Simulation summary

HSE06 run on Na2GeVO5 (P4/nmm, tetragonal) finished: computed band gap = 3.79 eV
HSE06 run on Tl2Cu2SnSe4 (C222, orthorhombic) finished: computed band gap = 1.28 eV
HSE06 run on La2InSe4Br (C2/m) finished: computed band gap = 1.16 eV
r2SCAN+D4 run on Si3F10 (Cm) finished: computed band gap = 7.46 eV
HSE06 run on Cs3Cu3P2 (R-3m, rhombohedral) finished: computed band gap = 1.91 eV
r2SCAN run on SrMn3O4 (Pm-3m, cubic) finished: computed band gap = 1.86 eV
r2SCAN run on K5IO6 (P31m, trigonal) finished: computed band gap = 2.19 eV
r2SCAN run on Mn7Pd6Ge5 (P-62m) finished: computed band gap = 0.00 eV